First-principles data

MgMnB2O5 (space group P-1); r2SCAN+U; density: 3.35 g/cm³; energy above competing phases: 0 meV/atom
Ga2Se3 (space group Cmc2_1); vdW-DF-cx; density: 5.12 g/cm³; energy above competing phases: 36 meV/atom
HfIr3Te2 (space group P-3m1); r2SCAN+D4; density: 13.99 g/cm³; energy above competing phases: 589 meV/atom; states at Fermi level: 0.53 per eV per atom
Pd2MoO4 (space group C2/c); r2SCAN; density: 7.10 g/cm³; energy above competing phases: 38 meV/atom; cohesive energy: 4.91 eV/atom; states at Fermi level: 0.16 per eV per atom
Ni4BeSi (space group P4mm); r2SCAN; density: 7.53 g/cm³; energy above competing phases: 76 meV/atom; cohesive energy: 4.88 eV/atom; states at Fermi level: 0.52 per eV per atom
LiMg2InSb4 (space group Pc); r2SCAN; density: 4.75 g/cm³; energy above competing phases: 103 meV/atom; cohesive energy: 2.53 eV/atom
MoZnAl2 (space group I4/mmm); r2SCAN; density: 6.11 g/cm³; energy above competing phases: -20 meV/atom; cohesive energy: 3.87 eV/atom; states at Fermi level: 0.07 per eV per atom
Sc3AsSe3 (space group Pm-3m); r2SCAN; density: 4.68 g/cm³; energy above competing phases: 109 meV/atom; cohesive energy: 4.97 eV/atom
MnCoSi4 (space group I41/acd); r2SCAN; density: 5.06 g/cm³; energy above competing phases: 21 meV/atom; cohesive energy: 4.74 eV/atom
Sb4Te3 (space group R-3m); rev-vdW-DF2; density: 6.38 g/cm³; energy above competing phases: 4 meV/atom; states at Fermi level: 0.03 per eV per atom
LaAcO2Te (space group Cmcm); r2SCAN+rVV10; density: 7.50 g/cm³; energy above competing phases: 2 meV/atom; cohesive energy: 6.58 eV/atom
Mg4B6O12Te (space group I-43m); r2SCAN; density: 3.36 g/cm³; energy above competing phases: 27 meV/atom; cohesive energy: 6.06 eV/atom
AlB2-type ScB2; r2SCAN; density: 3.67 g/cm³; energy above competing phases: -463 meV/atom; cohesive energy: 6.37 eV/atom; states at Fermi level: 0.28 per eV per atom [expt.: density 3.67 g/cm³ (hexagonal, theoretical density)]
RbSi2 (space group P-3m1); rev-vdW-DF2; density: 2.92 g/cm³; energy above competing phases: 75 meV/atom; states at Fermi level: 0.37 per eV per atom
rock-salt CaTe (space group Fm-3m); r2SCAN; density: 4.29 g/cm³; energy above competing phases: -1006 meV/atom; cohesive energy: 4.10 eV/atom [expt.: density 4.33 g/cm³ (B1), cohesive energy 662 kJ/mol, or 3.43 eV per atom (heats of formation)]
FeAlTiO5 (space group Cmc2_1); r2SCAN+U; density: 4.05 g/cm³; energy above competing phases: 37 meV/atom